Computed values

NaLaSn2(P2S6)2 (P1) by HSE06 -> computed band gap E_g 2.90 eV